formula; system; theory; remark; d_Ge-Cl (new bond, product) [Å]
Si0.5Ge0.5(100)-(2×1), with one Cl on each dimer atom; etch step (*Si)2(*SiCl)GeCl + Cl(g) → (*Si)(*SiCl)GeCl2 + *Si• (Cl• breaking the Ge-Si back bond, from the Ge side), at a site where one Ge atom starts bonded to Cl at 2.16, Si at 2.40, Si at 2.41, Si at 2.46 Å, 1.22 nm² cell; r2SCAN+rVV10; "its electronic state is in doubt; one random arrangement of the alloy"; 2.20